Calculated properties

Crystal	Space group	System	Method	Remark	Result	expt.
wurtzite gallium(III) arsenide	-	-	GW (G₀W₀@LDA)	-	theoretical bandgap 0.96 eV	GaAs (F-43m): band gap = 1.42 eV (300 K)
zinc rhodium oxide spinel	-	-2% biaxial strain in the (001) plane	CHGNet 0.3.0 (machine-learned potential)	-	strain energy 3.928 meV per atom; average in-plane stress (σxx + σyy)/2 (tensile > 0) -2.799 GPa	-
GaSb₃Se₃Te₃	Cm	-	PBE+D3(BJ)	-	volume per atom 27.4 Å³/atom	-
Co₂Ir	P-3m1	+1.2% uniaxial strain along [0001]	MACE-MPA-0 (machine-learned potential)	not the ground state	volume per atom 12.5 Å³/atom	-